Calculated properties

| compound | space group | system | theory | remark | result |
|---|---|---|---|---|---|
| W(110), with half a layer of O in threefold hollows (2×1), after adsorbing 14.2 F per nm² | - | reaction F(g) → F(surface), 1.13 nm² cell | rev-vdW-DF2//r2SCAN+rVV10 | r2SCAN+rVV10 missed its lab check; a rebuilt layer, which a real surface needn't reach | mean energy of reaction for building up this coverage from zero -4.59 eV |
| LaF3(0001) facet | - | ligand transfer F* + Al(CH3)2(OCH3) → OCH3* + AlF(CH3)2, which hands OCH3 to a top La atom (originally bonded to 9 F), 1.33 nm² cell | rev-vdW-DF2//r2SCAN+rVV10 | not checked against measurements | E_ads before reaction (negative = bound) -1.96 eV |
| hydroxylated anatase TiO2(001), with 4.7 terminal OH per nm² | - | N atom (bonded to 2 C, and to Ti of the surface) of intact adsorbed pyridine, coverage 0.78 per nm² | HSE06 ΔSCF on r2SCAN+rVV10 geometries | not checked against measurements; the real surface's full reconstruction is left out | N 1s XPS binding-energy shift relative to N bonded to 2 C in gas-phase py 0.50 eV |
| gas-phase reaction InMe2(NiPr2) → InHMe2 + iPrN=CMe2 | - | - | transition-state theory on ωB97M(2)//PBE0-D3(BJ) | not checked against measurements | base-10 logarithm of the high-pressure limiting rate constant (in s⁻¹) at 200 °C -0.6; base-10 logarithm of the high-pressure limiting rate constant (in s⁻¹) at 300 °C 1.9 |
| the gas-phase dissociation BPhCl2⁻ → BCl2 + Ph⁻ | - | - | ωB97M-V//ωB97X-D3(BJ) | not checked against measurements | energy change on dissociation at 0 K 4.77 eV |
| AuAl2 | Fm-3m | Ca in solid solution, rich limits set by the pure elements or spontaneous vacancies, ignoring other compounds | RPBE on r2SCAN geometries | the same calculation in r2SCAN missed its lab check; may not be converged with the cell's size; this route is in doubt | equilibrium activation energy Q for diffusion via Al vacancies in the Au-rich limit, measured from its lowest-energy site 1.29 eV; equilibrium E_a for Al-vacancy-assisted diffusion from the ground-state site, Al-rich 1.92 eV |
| gaseous SiH2(OH2) | - | name: aquadihydridosilicon | binary-encounter-Bethe (BEB) theory on G0W0 levels//ωB97X-D3(BJ) | not checked against measurements | total ionisation cross section σ_ion for 70 eV electrons 7.63 Å²; total ionisation cross section σ_ion for 100 eV electrons 7.12 Å²; total ionisation cross section σ_ion for 200 eV electrons 5.37 Å²; total ionisation cross section σ_ion for 500 eV electrons 3.05 Å²; total ionisation cross section σ_ion for 1000 eV electrons 1.83 Å² |
| a-SiO2 terminated by OH at an areal density of 4.1 nm⁻² | - | band of the N-C stretch of CH2 bonded to C and N (mixed with the rock of CH3 bonded to C; C-C stretch of CH3 bonded to C; the lower in wavenumber of 2 such; one mode per cell) at the reacting site before the step (O)2Hf(NEtMe)2* + H2O → (O)2Hf(NEtMe)(OH)* + HNEtMe (earlier: Hf(NEtMe)4 binds at O-H and loses NEtMe as HNEtMe, then the grafted group loses NEtMe as HNEtMe to another O-H), 1.5 nm² cell | PBEsol | not checked against measurements; one small patch, and a learned potential made the glass | absolute IR intensity A per cell (E-field perpendicular to the surface) 15 km/mol |
| zinc-blende SiGe | - | Fe substituting for Si (FeSi), an ordered alloy, charge -2, spin 2, about Td symmetry, nucleus: Si with 4 Ge at 2.39 to 2.41 Å, 7.87 Å from the atom with the most spin, mean of 12 alike | PBEsol on HSE06 geometries | a mean over unlike nuclei or directions; the isotropic part lacks core polarization | ²⁹Si isotropic hyperfine coupling constant -1.25 MHz; anisotropic ²⁹Si hyperfine constant b (A∥ = a + 2b) -0.36 MHz |
| otherwise clean Ge(001)-2×1 at ε∥ = −3.0% | - | reaction SiH2* → SiH* + H* (decomposition of an adsorbed fragment; the group's H moves to a surface Ge atom that is bonded to its site) bridging neighbouring atoms of two dimers in one row (Ge and Ge), 2.41 nm² cell | rev-vdW-DF2//r2SCAN+rVV10 | not checked against measurements; a state with two lone dangling bonds may have a lower, spin-polarized form | reaction energy 0.52 eV |
| amorphous In-Ga-Zn oxide (In:Ga:Zn = 2:1:2) | - | Zn atom (bonded to 4 O at 1.91 to 2.00 Å) (the lower in coupling of 2 such), defect-free, quenched sample 5 | LAK on r2SCAN geometries | such values missed their lab check; a learned potential made the glass | ⁶⁷Zn NQCC (C_Q) -18.6 MHz |
| Ni(CH3NC(CH3)NCH2)(Me-amd) adsorbed on Al-terminated Ni2Al3(10-11) | - | Me-amd: N,N'-dimethylacetamidinate | rev-vdW-DF2 | - | d_min(Ni–Al), adsorbate Ni to surface Al 2.34 Å; d_min(C–Al), adsorbate C to surface Al 2.04 Å; d_min(N–Al), adsorbate N to surface Al 1.93 Å; longest C-N bond length in the adsorbate 1.51 Å; r_max(C–C), adsorbate-internal bonds 1.52 Å; longest Ni-N bond length in the adsorbate 2.11 Å |